- Co5Fe2Ni in I4/mmm: r²SCAN average QTAIM atomic volume of Fe 10.5 Å3, average QTAIM atomic volume of Co 11.2 Å3, average QTAIM atomic volume of Ni 11.4 Å3
- In3Sn in I4/mmm: r²SCAN average QTAIM atomic volume of In 25.9 Å3, average QTAIM atomic volume of Sn 28.8 Å3
- MnAg2Au in Pmm2: r²SCAN average QTAIM atomic volume of Mn 12.0 Å3, average QTAIM atomic volume of Ag 17.6 Å3, average QTAIM atomic volume of Au 20.9 Å3
- Y2Rh3PtSi4 in P-4m2: r²SCAN average QTAIM atomic volume of Y 14.6 Å3, average QTAIM atomic volume of Rh 20.6 Å3, average QTAIM atomic volume of Pt 22.2 Å3, average QTAIM atomic volume of Si 13.0 Å3
- Pd6ZnZr in P4/mmm: r²SCAN average QTAIM atomic volume of Zr 12.2 Å3, average QTAIM atomic volume of Pd 16.4 Å3, average QTAIM atomic volume of Zn 11.7 Å3
- GeS5Y6 in C2/m: r²SCAN average QTAIM atomic volume of Y 15.4 Å3, average QTAIM atomic volume of Ge 32.3 Å3, average QTAIM atomic volume of S 27.6 Å3
- CGaHfNb in P-3m1: r²SCAN average QTAIM atomic volume of Hf 13.4 Å3, average QTAIM atomic volume of Nb 14.0 Å3, average QTAIM atomic volume of Ga 21.4 Å3, average QTAIM atomic volume of C 12.4 Å3
- Cu3Er2S5Tl in Cmcm: r²SCAN average QTAIM atomic volume of Tl 28.0 Å3, average QTAIM atomic volume of Er 14.2 Å3, average QTAIM atomic volume of Cu 13.5 Å3, average QTAIM atomic volume of S 24.3 Å3
- AlIr2Y2Zn in Ibam: r²SCAN average QTAIM atomic volume of Y 15.5 Å3, average QTAIM atomic volume of Ir 32.1 Å3, average QTAIM atomic volume of Zn 13.8 Å3, average QTAIM atomic volume of Al 6.8 Å3
- ClF5Mn3 in Cmmm: r²SCAN+U average QTAIM atomic volume of Mn 10.5 Å3, average QTAIM atomic volume of Cl 25.3 Å3, average QTAIM atomic volume of F 14.5 Å3
- Hf2MoO12P2 in Pbcn: r²SCAN average QTAIM atomic volume of Hf 10.0 Å3, average QTAIM atomic volume of Mo 11.6 Å3, average QTAIM atomic volume of P 2.7 Å3, average QTAIM atomic volume of O 17.7 Å3
- Al3PtY3 in C2/m: r²SCAN average QTAIM atomic volume of Y 17.7 Å3, average QTAIM atomic volume of Pt 36.0 Å3, average QTAIM atomic volume of Al 24.3 Å3
- Ir5Nb2Ni in Amm2: r²SCAN average QTAIM atomic volume of Nb 11.3 Å3, average QTAIM atomic volume of Ni 11.1 Å3, average QTAIM atomic volume of Ir 16.4 Å3
- CaCo2CuF8 in Cmmm: r²SCAN+U average QTAIM atomic volume of Ca 11.6 Å3, average QTAIM atomic volume of Cu 8.9 Å3, average QTAIM atomic volume of Co 9.5 Å3, average QTAIM atomic volume of F 14.1 Å3
- B2F10GdH in P21/m: r²SCAN average QTAIM atomic volume of Gd 13.6 Å3, average QTAIM atomic volume of B 1.0 Å3, average QTAIM atomic volume of H 0.9 Å3, average QTAIM atomic volume of F 14.4 Å3
- Ge5Ir2La5 in C2/m: r²SCAN average QTAIM atomic volume of La 23.0 Å3, average QTAIM atomic volume of Ir 25.4 Å3, average QTAIM atomic volume of Ge 27.0 Å3
- BaCd2K2O4 in C2/m: r²SCAN average QTAIM atomic volume of K 21.0 Å3, average QTAIM atomic volume of Ba 23.8 Å3, average QTAIM atomic volume of Cd 21.7 Å3, average QTAIM atomic volume of O 17.1 Å3
- KZn(HPO4)(H2PO4)·H2O in P-1: r²SCAN average QTAIM atomic volume of K 21.0 Å3, average QTAIM atomic volume of Zn 10.7 Å3, average QTAIM atomic volume of H 1.5 Å3, average QTAIM atomic volume of P 2.8 Å3, average QTAIM atomic volume of O 17.2 Å3
- Cl6CsNaRu in C2: r²SCAN+rVV10 average QTAIM atomic volume of Cs 39.0 Å3, average QTAIM atomic volume of Na 9.1 Å3, average QTAIM atomic volume of Ru 12.5 Å3, average QTAIM atomic volume of Cl 32.3 Å3
- I3La3Ru in P21/m: r²SCAN+rVV10 average QTAIM atomic volume of La 25.0 Å3, average QTAIM atomic volume of Ru 33.2 Å3, average QTAIM atomic volume of I 48.4 Å3
- AsBa2Pt4Sb3 in P-4m2: r²SCAN average QTAIM atomic volume of Ba 24.8 Å3, average QTAIM atomic volume of Pt 24.5 Å3, average QTAIM atomic volume of Sb 22.6 Å3, average QTAIM atomic volume of As 20.1 Å3
- Al6PtZn2 in Immm: r²SCAN average QTAIM atomic volume of Pt 39.8 Å3, average QTAIM atomic volume of Zn 28.6 Å3, average QTAIM atomic volume of Al 9.5 Å3
- CoGdSi3 in I4mm: r²SCAN average QTAIM atomic volume of Gd 16.1 Å3, average QTAIM atomic volume of Co 14.9 Å3, average QTAIM atomic volume of Si 15.7 Å3
- Cl2HNO4S2 in P21/c: r²SCAN+rVV10 average QTAIM atomic volume of N 13.6 Å3, average QTAIM atomic volume of H 2.2 Å3, average QTAIM atomic volume of S 5.4 Å3, average QTAIM atomic volume of Cl 29.5 Å3, average QTAIM atomic volume of O 18.2 Å3